First-principles data

With r2SCAN+rVV10 with HSE06 band edges, we obtain for Sc(10-10)/MoSe2 monolayer (remark: the sheet didn't stay whole; this method failed a lab check: a barrier's change between two contacts, against spectra) an electron injection barrier of 0.997 eV and a hole injection barrier of 0.809 eV.
Calculations on P-62m SrP(10-10) on Fm-3m BaO(100) with r2SCAN+rVV10 yield a work of separation of 0.780 J/m^2 and a shortest interatomic distance across the interface of 2.44 Å.
With r2SCAN+rVV10, we obtain for Fm-3m BaSe(100) on Cmc21 Ca3Ti2O7(100) a work of separation of 0.546 J/m^2, a shortest interatomic distance across the interface of 2.70 Å and an interfacial dipole energy of 0.562 eV.
Calculations on the tetragonal AlGaAs2(100) [zincblende (110)]/rhombohedral BaTiO3(11-20) heterojunction with r2SCAN+rVV10 with HSE06 band edges yield a VBM of AlGaAs2 relative to BaTiO3 of 3.49 eV and a CBM of AlGaAs2 relative to BaTiO3 of 1.57 eV.
Calculations on Pm-3m VRh3(110) on P2/c Lu2WO6(100), fit 2 with r2SCAN+rVV10 (remark: this method failed a lab check: work of separation) yield a work of separation of 2.11 J/m^2.
With r2SCAN+rVV10, we obtain for rhombohedral CuAlO2(01-12)/hexagonal MoTe2(0001) a work of separation of 0.485 J/m^2, a shortest interatomic distance across the interface of 3.14 Å and an interfacial dipole energy of 0.138 eV.
Calculations on an InP/InAlP (In content 62.5%) heterostructure, strained to In0.8125Al0.1875P (001) with HSE06 + SOC yield a CBM of In0.625Al0.375P relative to InP of 0.507 eV, a VBM of InP relative to In0.625Al0.375P of 0.187 eV, a theoretical band gap of InP of 1.41 eV and a theoretical band gap of In0.625Al0.375P of 2.10 eV.
With r2SCAN+rVV10 with HSE06 band edges, we obtain for the hexagonal MgMoN2(0001)/orthorhombic SrCaSi(101) heterojunction, fit 2 a VBM of MgMoN2 relative to SrCaSi of 0.0193 eV and a CBM of MgMoN2 relative to SrCaSi of 0.457 eV.